PBE run on Ru-Ni-Bi compound RuNiBi2 in P-3m1, no. 164 finished: DOS within ~0.2 eV of EF = 0.711 states/eV per atom, average Fermi velocity = 4.901 10⁵ m/s
r²SCAN run on B2 ScAg in Pm-3m finished: DOS within ~0.2 eV of EF = 0.709 states/eV per atom, average Fermi velocity = 5.276 10⁵ m/s, GH = 33.00 GPa, VRH Young's modulus = 88.17 GPa, elastic constant C11 = 114.7 GPa, elastic constant C12 = 76.89 GPa
PBE+SOC run on silver cadmium indium antimonide AgCdInSb2 in Cmc2_1, no. 36, +2% (001) biaxial strain finished: DOS within ~0.2 eV of EF = 0.379 states/eV per atom
r²SCAN run on FeB-type TiSi, +2% (001) biaxial strain finished: DOS within ~0.2 eV of EF = 0.271 states/eV per atom
PBEsol run on Rh-Pd compound RhPd in P4/mmm, no. 123, at the lattice parameters of CoPd finished: DOS within ~0.2 eV of EF = 1.526 states/eV per atom, average Fermi velocity = 3.967 10⁵ m/s
revPBE run on Fe-Pt-Ni compound FePt2Ni in P4/mmm, no. 123 finished: DOS within ~0.2 eV of EF = 0.785 states/eV per atom, average Fermi velocity = 3.686 10⁵ m/s, spin polarization near the Fermi level = -54.71 %, largest local magnetic moment (spin contribution) = 3.259 Bohr magnetons
PBEsol run on TaMo in R-3m finished: DOS within ~0.2 eV of EF = 0.736 states/eV per atom
PBEsol run on In2AsN in P-4m2, no. 115, -3% (001) biaxial strain finished: DOS within ~0.2 eV of EF = 0.236 states/eV per atom, average Fermi velocity = 3.320 10⁵ m/s, strain energy = 11.65 meV atom⁻¹, average in-plane normal stress (+ tensile, − compressive) = -2.886 GPa
r²SCAN run on fcc Fe (remark: not the ground state) finished: DOS within ~0.2 eV of EF = 0.743 states/eV per atom, average Fermi velocity = 4.414 10⁵ m/s, spin polarization near the Fermi level = -65.22 %, largest local magnetic moment (spin contribution) = 2.734 Bohr magnetons; vs observed: ordered moment = 0.7 μB (γ, for Fe, neutron diffraction)
PBE run on europium tin nitride EuSnN2 in P3m1, no. 156 finished: DOS within ~0.2 eV of EF = 1.098 states/eV per atom, average Fermi velocity = 0.856 10⁵ m/s, spin polarization near the Fermi level = 89.11 %, largest local magnetic moment (spin contribution) = 6.341 Bohr magnetons
r²SCAN run on Sr2NbHfO6 in P4/mmm, at 8 GPa finished: DOS within ~0.2 eV of EF = 0.225 states/eV per atom
vdW-DF-cx run on Li-Pb-Sn compound Li2PbSn in P4/mmm, no. 123 (remark: doubtful: the k-mesh, or the interpolation on it, may be too coarse) finished: DOS within ~0.2 eV of EF = 0.393 states/eV per atom, average Fermi velocity = 10.02 10⁵ m/s
PBE run on HfTiSe2Te2, nanosheet finished: DOS within ~0.2 eV of EF = 0.309 states/eV per atom
SCAN run on RuCoNiSi6 in P3m1 finished: DOS within ~0.2 eV of EF = 0.333 states/eV per atom
PBE run on sodium gold chloride NaAuCl2 in Amm2, no. 38 finished: DOS within ~0.2 eV of EF = 0.082 states/eV per atom
LDA run on Pt4AgCuIn2 in P4/mmm, -4.5% uniaxial strain along [110] finished: DOS within ~0.2 eV of EF = 0.253 states/eV per atom, strain energy = 25.60 meV atom⁻¹, σ (uniaxial, tension positive) = -12.64 GPa